We ran r2SCAN+rVV10 on w-Ga0.75Sc0.25N with 6.25% O on the anion sublattice and 2.08% compensating vacancies on the cation sublattice (stress-free, Ga35Sc12N45O3 SQS supercell, one configuration) and found that its average Z*_Born(O) for directions perpendicular to c is -2.18 e and its average cc component of the Born effective charge tensor of O is -2.92 e. When the gas-phase dissociation SnH2(NMe2) → SnH(NMe2) + H is calculated with ωB97M-V//ωB97X-D3(BJ) (remark: not checked against measurements), the BDE(0 K) is 1.49 eV. We ran ωB97M-V//ωB97X-D3(BJ) on gaseous InFBr2 (name: dibromofluoroindium) and found that its In 5s character of the added electron's orbital in the geometry-optimised anion is 41 %, its Br 4p character of the added electron's orbital in the geometry-optimised anion is 28 %, its In 5p character of the added electron's orbital in the geometry-optimised anion is 19 %, its F 2p character of the added electron's orbital in the geometry-optimised anion is 6 %, its portion of the geometry-optimised anion's extra-electron orbital falling outside the shells occupied in the free atoms is 7 % and its rms radius of the added electron's orbital at the anion equilibrium geometry is 2.2 Å. When gaseous SbH2(NCO) (name: dihydrido(isocyanato)antimony) is calculated with binary-encounter-Bethe (BEB) theory on Hartree-Fock orbitals with an ωB97M-V threshold (remark: not checked against measurements), the ⟨σ_ion v⟩ for Maxwellian electrons at kT_e = 2 eV is 2.3e-16 m³/s, the ⟨σ_ion v⟩ for Maxwellian electrons at kT_e = 3 eV is 1.8e-15 m³/s, the ⟨σ_ion v⟩ for Maxwellian electrons at kT_e = 5 eV is 1.2e-14 m³/s and the ⟨σ_ion v⟩ for Maxwellian electrons at kT_e = 10 eV is 6.1e-14 m³/s. We ran HSE06 on r2SCAN+rVV10 geometries on polar orthorhombic (Pca21) Hf0.5Zr0.5O2 with La on 18.8% of the cation sites and compensating vacancies on 4.69% of the O sites (stress-free, Hf13Zr13La6O61 SQS supercell, one configuration) (remark: not checked against measurements; the polar phase is strongly distorted) and found that its calculated Eg (counting any defect levels) is 5.19 eV. When (cyclopentadienyl)tris(dimethylamido)hafnium adsorbed on a full inhibitor layer of ethanethiol (bound by EtSH → C2H5S* + ½ H2; 6.1 per nm²), less one molecule per cell, on clean (111) surface of copper (1.48 nm² of surface per supercell) is calculated with optB88-vdW//r2SCAN+rVV10 (remark: not checked against measurements), the adsorption energy for molecular (undissociated) adsorption, negative if favourable is -0.99 eV. We ran ωB97M-V//PBE0-D3(BJ) on the gas-phase reaction Hf(OMe)4(py) → Hf(OMe)4 + pyridine (py: pyridine) (remark: not checked against measurements) and found that its bond dissociation enthalpy (BDE) at 298 K is 66.7 kJ/mol, its Gibbs free energy of reaction at 298 K and 1 bar is 18 kJ/mol, its Gibbs free energy of reaction at 500 K and 1 bar is -16 kJ/mol and its Gibbs free energy of reaction at 700 K and 1 bar is -49 kJ/mol. We ran PBE0-D3(BJ)//ωB97X-D3(BJ) on gaseous Mo(N(CH3)2)Cl3 (remark: the singlet is spin-contaminated, so the true gap may be twice this) and found that its ΔE(triplet → singlet) is 28.6 kJ/mol. When the Mo(PhMe)2/HCOOH thermal ALD process for Mo on Mo(110) (doses: 10 Pa for 2 s then 100 Pa for 10 s, with 5 s purges) is calculated with a mean-field microkinetic model on rev-vdW-DF2 (worse than guessing on published processes) (remark: this model missed its lab check; the model has no sink for the precursor's carbon, so any that stays limits growth; saturation is unsure, as dense layers rebuild the surface; no growth of Mo, with solid MoO2 favoured; that may be false, as this functional puts deposition too far uphill), the net growth per cycle (GPC) of Mo at 100 °C is 0.00 atoms/nm² and the net growth per cycle (GPC) of Mo at 200 °C is 0.00 atoms/nm². When the gas-phase electron–ScH2 collision process yielding the ScH⁺ fragment ion, a neutral H atom and 2 free electrons is calculated with B2GP-PLYP-D3(BJ)//ωB97X-D3(BJ) (remark: not checked against measurements), the minimum energy thermochemically required for the reaction at 0 K is 8.98 eV. We ran LAK on r2SCAN geometries on an In atom (bonded to 5 O at 2.05 to 2.37 Å) in a-InGaZnO4 (defect-free quenched configuration #5) (remark: such values missed their lab check, which had only other elements; a learned potential made the glass) and found that its ¹¹⁵In quadrupolar coupling constant C_Q is -253 MHz. When interstitial O in amorphous In-Zn oxide (In:Zn = 5:1) (at a site where it rests at charge 0 as a peroxide ion, with O bonded to In at 2.26 Å, In at 2.33 Å, and O bonded to Zn at 2.06 Å, In at 2.29 Å, In at 2.36 Å) is calculated with DFT (r2SCAN) (remark: a learned potential made the glass; not checked against measurements, and a related check on crystals missed; a single hole may be bound too weakly; one site in one model), the effective U of the defect is -0.23 eV. We ran DFT-PBEsol on SrTiO3 perovskite ((111) film clamped to the lattice of CaRuO3, space group P-1, pseudocubic axes a ≤ b ≤ c, single domain at 0 K and fixed strain) (remark: the same calculation in r2SCAN+rVV10 missed its lab check; a very soft mode makes the permittivity uncertain normal to the film; functionals disagree over twofold along one direction; omits the quantum motion that keeps real SrTiO3 non-polar) and found that its smallest eigenvalue of the static dielectric tensor is 264, its middle eigenvalue of the static dielectric tensor is 370 and its highest principal value of the static permittivity tensor is 770. When the reaction [C2F3O2]* + Ru(tmm)(CO)3 → [C2F3O2]Ru(tmm)(CO)2* + CO (Ru(tmm)(CO)3 = tricarbonyl(trimethylenemethane)ruthenium) at a full inhibitor layer of CF3COOH (bound by CF3COOH → C2O2F3* + ½ H2; 5.6 per nm²) on bare TiN(100) (1.78 nm² cell, gas at 10 Pa) is calculated with transition-state theory on rev-vdW-DF2//r2SCAN+rVV10 (remark: not checked against measurements; from a constrained structure, not a true saddle; its electronic state is in doubt; the final products' energy is unknown; with estimated vibrations), the log10 of the net rate per site in s⁻¹ at 150 °C, ignoring competing reactions is -97.6, the log10 of the net rate per site in s⁻¹ at 250 °C, ignoring competing reactions is -79.4 and the log10 of the net rate per site in s⁻¹ at 350 °C, ignoring competing reactions is -67.0. We ran harmonic transition-state theory on RPBE//rev-vdW-DF2 on the fragmentation of surface-bound AlCp(CH3CH(CH2)CH3)2 into Al(CH3CH(CH2)CH3)2 and cyclopentadienyl adsorbates on the aluminum/nickel-terminated (110) facet of NiAl (remark: no saddle, as the path falls straight to the products) and found that its log10(k_rev/s⁻¹) at 300 °C, per site at unit coverages is 7.6 and its log₁₀ of the surface reaction probability per collision from the gas phase at 300 °C is -14.2. We ran optB88-vdW//rev-vdW-DF2 on the reaction Al(acac)I2* → AlI2* + acac* on Al/Ir-terminated IrAl(110) (acac: acetylacetonate) (remark: this method puts whole depositions too far uphill) and found that its reaction energy at infinite separation of the adsorbed species is 0.72 eV.